* orthorhombic RhOF (space group Pmmn, no. 59): HSE06 theoretical min. direct gap 2.12 eV
* TaSe2Br2 (space group P-1): r2SCAN+rVV10 V/N 26.0 Å3/atom
* tetragonal Al$_{4}$Ac (space group I4/mmm, no. 139): r²SCAN crystal density 4.96 g cm⁻³, formation energy ΔE$_{cp}$ relative to the most competing phases -22 meV atom⁻¹, cohesive energy 3.93 eV atom⁻¹, DOS at the Fermi level 0.36 per eV per atom
* rhombohedral Hg$_{3}$Cu$_{2}$Cl$_{8}$ (space group R$\bar{3}$m, no. 166), point defect H$_\text{i}$: the study of a defect (r2SCAN+rVV10, against HSE06's band edges) defect formation energy at mid-gap under the most favorable growth conditions 1.05 eV